Calculated properties

r²SCAN+rVV10 gives La6Sb3As2Te (C2/m) a mean Bader charge (La) of 1.61 e, a mean Bader charge (Sb) of -1.62 e, a mean Bader charge (As) of -1.74 e and a mean Bader charge (Te) of -1.33 e. r²SCAN gives tetragonal Y$_3$Pd$_7$Ge$_2$ (I4/mmm) a mean Bader charge (Y) of 1.77 e, a mean Bader charge (Pd) of -0.71 e and a mean Bader charge (Ge) of -0.15 e. r²SCAN predicts that orthorhombic Nb$_{14}$RhPt (Cmmm) has a mean Bader charge (Nb) of 0.22 e, a mean Bader charge (Rh) of -1.35 e and a mean Bader charge (Pt) of -1.76 e. r²SCAN+rVV10 predicts that monoclinic BiN$_2$F$_3$ (P2$_1$/m) has a mean Bader charge (Bi) of 2.24 e, a mean Bader charge (N) of 0.00 e and a mean Bader charge (F) of -0.75 e. r²SCAN predicts that monoclinic CsLuW$_2$O$_8$ (P2/c) has a mean Bader charge (Cs) of 0.92 e, a mean Bader charge (Lu) of 2.28 e, a mean Bader charge (W) of 3.04 e and a mean Bader charge (O) of -1.16 e. r²SCAN predicts that tetragonal MgIn$_3$ (P4/mmm) has a mean Bader charge (Mg) of 1.39 e and a mean Bader charge (In) of -0.46 e. r²SCAN gives orthorhombic SrPt$_2$Ga$_4$ (Pnma) a mean Bader charge (Sr) of 1.33 e, a mean Bader charge (Pt) of -1.40 e and a mean Bader charge (Ga) of 0.37 e. r²SCAN+rVV10 predicts that hexagonal Ba$_3$Sr$_2$Bi$_3$ (P6$_3$/mcm) has a mean Bader charge (Ba) of 1.11 e, a mean Bader charge (Sr) of 1.34 e and a mean Bader charge (Bi) of -1.91 e. r²SCAN predicts that monoclinic Na$_2$ZnSbH (P2$_1$/m) has a mean Bader charge (Na) of 0.83 e, a mean Bader charge (Zn) of 0.22 e, a mean Bader charge (Sb) of -1.31 e and a mean Bader charge (H) of -0.58 e. r²SCAN gives cubic CrMnRuSb (F$\bar{4}$3m) a mean Bader charge (Cr) of 0.53 e, a mean Bader charge (Mn) of 0.56 e, a mean Bader charge (Ru) of -0.85 e and a mean Bader charge (Sb) of -0.24 e. r²SCAN gives monoclinic Na$_3$UNp$_2$S$_6$ (C2/m) a mean Bader charge (Na) of 0.87 e, a mean Bader charge (U) of 1.94 e, a mean Bader charge (Np) of 1.85 e and a mean Bader charge (S) of -1.38 e. r²SCAN+rVV10 predicts that monoclinic Rb$_2$Sc$_2$ZrS$_6$ (C2/m) has a mean Bader charge (Rb) of 0.82 e, a mean Bader charge (Sc) of 1.88 e, a mean Bader charge (Zr) of 2.23 e and a mean Bader charge (S) of -1.27 e.